ωB97X-D3(BJ) gives the transition state of the gas-phase protolysis Ru(CH3)Cp(CO)2 + N2H4 → Ru(NH2NH)(CH3)(CO)2 + CpH (reaction path with 2S+1 = 1) an abs(ν_imag) of 1365 cm^-1 and a Hirshfeld group charge Q of the atoms originating from the first reactant of -0.17 e.

HSE06 on r²SCAN geometries predicts that a Ga atom (bonded to 4 O; 3.51 Å from the defect) at an O vacancy with one H 3.4 Å away (charge +1; as H on metal; the missing O was bonded to 1 In and 3 Ga; the metals nearest to the vacant site are Ga at 1.8 Å, Ga at 2.0 Å, Ga at 2.2 Å, In at 2.7 Å and Ga at 3.3 Å) in amorphous oxide of In and Ga in the atomic ratio 1:2 (remark: such values missed their lab check; a learned potential made the glass; the sign means little, as η is near 1) has a NQCC C_Q for Ga-71 of -10.4 MHz.

rev-vdW-DF2//r²SCAN+rVV10 gives the reaction Si2H6(g) → SiH3* + SiH3* (dissociative adsorption) at two atoms of one trimer (bare As and bare As) on clean GaAs(111)B-2×2 (1.66 nm² cell) (remark: not checked against measurements) an E_ads before reaction (negative = bound) of -0.35 eV and a reaction energy ΔE, separated reactants → product of -0.31 eV.

HSE06 on r²SCAN geometries gives an In atom (neighbours O at 2.09, 2.17, 2.19, 2.34, 2.36 and 2.40 Å; nearest metal Ga at 3.00 Å; 5.04 Å from the defect) at an O vacancy holding one H (charge 0; as H on metal; the missing O was bonded to 2 In and 1 Zn; nearest metals In at 2.1 Å, Zn at 2.2 Å, In at 2.4 Å, Ga at 3.1 Å and Ga at 3.8 Å) in underdense amorphous InGaZnO4 of density 4.75 g/cm³ (remark: a learned potential made the glass; it may ionize in a larger cell; this form is never the stable one in HSE06) a s-projected atomic spin population (PAW sphere) of 0.012 electrons, a p-projected spin density integrated over the atomic PAW sphere of 0.006 electrons and a d spin density integrated over the atom's PAW sphere of 0.001 electrons.

r²SCAN+rVV10 gives the reaction Ga(C2H5)* + F* + Zn(C2H5)2(g) → Ga(C2H5)2* + ZnF(C2H5)(g) at a top Ga atom (originally bonded to 6 F) on GaF3(01-12) (6-fold coordinated site) (2.01 nm² slab cell) (remark: not checked against measurements; a state may be metastable) a ΔE_rxn for the ligand-uptake step of 1.49 eV.

r²SCAN+rVV10 on rescaled rev-vdW-DF2 geometries gives the Sc-terminated ScSi(010) slab with one Hf atom substituted for Sc in its uppermost atomic plane (axes labelled so that c < a < b) (remark: the same calculation in rev-vdW-DF2 missed its lab check on pure metals; run without spin, though it may be magnetic; reference state: run without spin, though it may be magnetic) an energy of segregation from the corresponding site 4.8 Å deep to this site (negative if favorable) of 0.78 eV.

r²SCAN ΔSCF on r²SCAN+rVV10 geometries gives a surface Hf atom (bonded to 4 F and O, and to O and C of the adsorbate; 0.2 Å below the adsorbate-free surface's top heavy atom) beside intact adsorbed AlMe2(OiPr) on fluorinated monoclinic HfO2(-111), with 18.3 F per nm² (coverage 0.76 per nm²) (remark: its lab check passed, but had no case like this; the surface is metastable, as it has a lower form; a bond of the surface opens; less sure for a transition metal in a compound) a Hf 4f7/2 initial-state shift vs. the substrate line of 0.65 eV.

r²SCAN on HSE06 geometries predicts that Cu on Ge's site in rutile GeO2 [P42/mnm] (charge -2, spin 1/2, about C2h symmetry, nucleus: Cu with 6 O at 1.95 to 2.05 Å, part of the defect and with the most spin) (remark: transition-metal guests' couplings missed their lab check; much of the isotropic part may be the PAW potential's error; the orbital term is left out, and may be large) has an isotropic hyperfine coupling constant a_iso for ⁶³Cu of -230 MHz.

B3LYP-D4/C-PCM gives the first transition state in the aqueous cleavage of the Si-O bond of Si(OSiH3)(OH)F-OSiH3 (a cluster model of SiO2) by HF with H3PO4 (3 further explicit waters, etchant at 1 mol/L, its parts already together, associative path; at this point: Si-F forms and H transfer) a d(Si–O) for the bond to the leaving group of 1.625 Å, a magnitude of the unstable-mode frequency of 229 cm^-1, a forming Si–F bond distance of 2.198 Å and an attack angle relative to the bond to the leaving group of 82 °.

HSE06 ΔSCF on r²SCAN+rVV10 geometries gives a Ti atom (in I2Ti; bonded to 2 I, and to 2 O of the surface) of the adsorbed product of the step O-H* + O-TiI3* → (O)2TiI2* + HI (earlier: TiI4 binds at O-H and loses I as HI) on hydroxylated anatase TiO2(001), with 4.7 terminal OH per nm² (coverage 0.78 per nm²) (remark: not checked against measurements; the real surface's full reconstruction is left out; the product may have lower forms; less sure for a transition metal in a compound) a core-level Ti 2p3/2 binding-energy shift (relative to Ti bonded to 4 I in gaseous titanium tetraiodide) of -0.48 eV.

LAK on r²SCAN geometries gives a Ga atom (bonded to 4 O; 3.80 Å from the defect) at an O vacancy with one H 2.4 Å away (charge -1; as H on metal; the missing O was bonded to 2 Ga and 1 Zn; the metals nearest to the vacant site are Ga at 1.5 Å, Zn at 1.7 Å, Ga at 2.1 Å, Ga at 2.6 Å and Ga at 2.9 Å) in amorphous oxide of Ga and Zn in the atomic ratio 5:1 (remark: such values missed their lab check; a learned potential made the glass; metals trap two of the electrons) a NQCC C_Q for Ga-71 of 8.1 MHz.

HSE06 predicts that Be at the Zr position in t-zirconium oxide has a shortest Be–O bond length, q = +2 of 1.61 Å and a Be displacement from the ideal lattice site, charge state +2 of 0.70 Å.

rev-vdW-DF2 predicts that the reaction CpH* → (Cp)* + H* on Pt(111) (remark: not checked against measurements) has a ΔE of reaction with adsorbates at infinite separation of -0.17 eV.

HSE06 on r²SCAN geometries gives an O atom (bonded to 1 In, 1 Ga and 2 Zn at 1.88 to 2.27 Å) in amorphous 2:1:2 indium-gallium-zinc oxide (quenched structure 5, no defects) (remark: such values missed their lab check; a learned potential made the glass; the sign means little, as η is near 1) a ¹⁷O C_Q of -2.67 MHz.

DD-PBE0 on HSE06 geometries predicts that B on Ge's site next to S on Ge's site in diamond-cubic Ge [Fd-3m] (at the measured lattice, charge 0, spin 1/2, about Cs symmetry, nucleus: Ge with 4 Ge at 2.44 to 2.45 Å, 3.94 Å from the atom with the most spin, mean of 2 alike) has a Voronoi atomic spin population ρ of 0.027 electrons.

PBEsol on r²SCAN geometries predicts that interstitial O (1.9 Å into the monoclinic HfO2(001) from the electrode's outer plane; nearest its centre are O at 0.0 Å, Al at 1.9 Å and Hf at 2.0 Å) in a stack of monoclinic HfO2(001) between Ti3AlC(001) electrodes (remark: atoms' shifts narrowly missed their lab check; one small model of the interface; the stack's own moments are left out) has a defect-induced initial-state ΔEB(O 1s) for one atom at a distance of 3.1 Å from the defect center of -0.01 eV, a defect-induced initial-state ΔEB(Ti 2p) for one atom at a distance of 3.2 Å from the defect center of -0.16 eV, a defect-induced initial-state O 1s binding-energy shift for one atom 3.4 Å from the defect center (lower-valued of 2 site types at that distance) of -0.08 eV, a defect-induced ΔEB(O 1s) (initial state, averaged over 2 atoms 3.4 Å from the defect center, higher of 2 distinct values there) of 0.02 eV, a defect-induced initial-state ΔEB(Ti 2p) for one atom at a distance of 3.5 Å from the defect center of 0.06 eV and an average initial-state Hf 4f BE shift due to the defect for 2 atoms 3.7 Å from its center of 0.01 eV.